Computed values

Q: What does DFT (r2SCAN) give for LaPdBi (space group F-43m)?
A: The bulk modulus K is 76 GPa.

Q: What does DFT (r2SCAN) give for MgSeO3 (space group Pnma)?
A: The bulk modulus K is 94 GPa.

Q: What does DFT (r2SCAN) give for BaAgIn6 (space group P4/mmm)?
A: The bulk modulus K is 45 GPa.

Q: What does DFT (r2SCAN) give for W<sub>3</sub>TiP<sub>4</sub> (space group Pm, #6)?
A: The bulk modulus K is 189 GPa.

Q: What does DFT (r2SCAN) give for WZr<sub>3</sub>N<sub>6</sub> (space group Iba2, #45)?
A: The bulk modulus K is 155 GPa.

Task: estimate the DFT (r2SCAN) result for Sc3Ni2Si3 (space group Cmcm).
Answer: bulk modulus K 130 GPa

Q: What does DFT (r2SCAN) give for D024 Pt<sub>3</sub>Zr (space group P6<sub>3</sub>/mmc, #194)?
A: The bulk modulus K is 241 GPa.

Task: estimate the DFT (r2SCAN) result for Ti<sub>3</sub>MnSe<sub>6</sub> (space group R-3, #148).
Answer: bulk modulus K 51 GPa

Q: What does r2SCAN+rVV10 give for In<sub>5</sub>Te (space group P-1, #2)?
A: The bulk modulus K is 42 GPa.

Task: estimate the DFT (r2SCAN) result for Hf4CoGa (space group P4/mcc).
Answer: bulk modulus K 124 GPa

Task: estimate the DFT (r2SCAN) result for H-phase Ti<sub>2</sub>CS.
Answer: bulk modulus K 189 GPa
In the lab, it shows a bulk modulus of 191 GPa (MAX phase).

Q: What does DFT (r2SCAN) give for AlSc<sub>3</sub>Si<sub>2</sub> (space group Immm, #71)?
A: The bulk modulus K is 97 GPa.

Task: estimate the DFT (r2SCAN) result for ordered Ge<sub>0.5</sub>Si<sub>0.5</sub>O<sub>2</sub> (space group C222<sub>1</sub>, #20).
Answer: bulk modulus K 19 GPa

Q: What does DFT (r2SCAN) give for Ir<sub>2</sub>Ca<sub>2</sub>Si<sub>2</sub>B (space group C2/m, #12)?
A: The bulk modulus K is 103 GPa.

Q: What does DFT (r2SCAN) give for phenakite-type lithium selenate?
A: The bulk modulus K is 51 GPa.

Task: estimate the r2SCAN+rVV10 result for Al<sub>2</sub>PbS<sub>4</sub> (space group Cccm, #66).
Answer: bulk modulus K 46 GPa